DFT results

formula & symmetry & system & theory & N(E) within ~0.4 eV of E$_{F}$ [states/eV per atom] \\
\hline
AlB2-type VB$_{2}$ & P6/mmm & Mo$_{\mathrm{V}}$, 1/8 substitution & GGA-PBEsol & 0.389 \\